DFT results

r2SCAN+rVV10 predicts that polar orthorhombic (Pca21) HfO2 with La on 6.25% of the cation sites and Ta on 6.25% of the cation sites (clamped to the polar phase's (001) plane at +2% biaxial strain, in its own lowest orientation, one quasi-random Hf28La2Ta2O64 cell) has a mean Bader charge of La of 2.15 e, a mean Bader charge of Hf of 2.73 e, a mean Bader charge of Ta of 3.03 e and a mean Bader charge of O of -1.36 e.
r2SCAN+rVV10 gives La,Nb co-doped antipolar orthorhombic Pbca HfO2 with 6.25% La and 6.25% Nb on the cation sites (clamped to the polar phase's (001) plane at +2% biaxial strain, in its own lowest orientation, one quasi-random Hf28La2Nb2O64 cell) a mean Bader charge of La of 2.15 e, a mean Bader charge of Hf of 2.73 e, a mean Bader charge of Nb of 2.87 e and a mean Bader charge of O of -1.35 e.